Simulation summary

LiZn$_2$GaAl (No. 119); r²SCAN; energy of formation -0.05 eV/atom
MgRhZn (No. 38), biaxial ε$_∥$ = +2%, (100) plane; v2-sregTM; density of states within about 0.2 eV of the Fermi level 0.259 states/eV per atom